Computed values

Compound, Space group, Functional, Result, experiment
LiRh(CO₃)₂, R3̄, DFT-HSE06, theoretical minimum vertical gap between the valence and conduction bands 4.02 eV; theoretical electronic band gap E_g with SOC included 3.93 eV, -
Sr2Cu2CoAlO7, Ima2, DFT-HSE06, theoretical minimum vertical gap between the valence and conduction bands 3.31 eV, -
RbPbAs, P3m1, r2SCAN+rVV10, theoretical minimum vertical gap between the valence and conduction bands 0.75 eV; theoretical electronic band gap E_g with SOC included 0.35 eV, -
Ca₆Co₃ScO₁₂, C2, DFT-HSE06, theoretical minimum vertical gap between the valence and conduction bands 2.75 eV, -
RbNiRhF₆, P312, DFT-HSE06, theoretical minimum vertical gap between the valence and conduction bands 4.67 eV, -
Ruddlesden-Popper K₃Zn₂F₇, -, DFT-HSE06, theoretical minimum vertical gap between the valence and conduction bands 7.99 eV; theoretical electronic band gap E_g with SOC included 6.62 eV, -
CsNa₂PS₄, I4̄2m, r2SCAN+rVV10, theoretical minimum vertical gap between the valence and conduction bands 2.99 eV, -
Eu₂BiFeO₇, Imma, DFT-HSE06, theoretical minimum vertical gap between the valence and conduction bands 1.01 eV, -
C₁₁H₁₂O₅N₂, P1, r2SCAN+rVV10, theoretical minimum vertical gap between the valence and conduction bands 2.80 eV, -
layered Cs₃Sb₂I₉, -, r2SCAN+rVV10, theoretical minimum vertical gap between the valence and conduction bands 1.57 eV; theoretical electronic band gap E_g with SOC included 1.40 eV, band gap 2.05 eV (layered perovskite)
OsO₄, C2/c, DFT-HSE06, theoretical minimum vertical gap between the valence and conduction bands 4.70 eV; theoretical electronic band gap E_g with SOC included 4.61 eV; theoretical SOC-corrected minimum direct gap 4.69 eV, -
C₄H₁₀Cl₂S₂Zn, P2₁/c, DFT-HSE06, theoretical minimum vertical gap between the valence and conduction bands 6.10 eV; theoretical electronic band gap E_g with SOC included 6.05 eV, -
La₃RhO₆, R3̄, DFT-HSE06, theoretical minimum vertical gap between the valence and conduction bands 3.31 eV; theoretical electronic band gap E_g with SOC included 3.22 eV, -
CsTl₂MnCl₅, I4/mcm, r2SCAN+U+rVV10, theoretical minimum vertical gap between the valence and conduction bands 3.74 eV; theoretical electronic band gap E_g with SOC included 3.51 eV, -
MgHgZnF₆, P3̄1c, DFT-HSE06, theoretical minimum vertical gap between the valence and conduction bands 4.47 eV; theoretical electronic band gap E_g with SOC included 4.38 eV; theoretical SOC-corrected minimum direct gap 4.38 eV, -
TlCeTe₂, R3̄m, r2SCAN+rVV10, theoretical minimum vertical gap between the valence and conduction bands 0.98 eV; theoretical electronic band gap E_g with SOC included 0.89 eV, -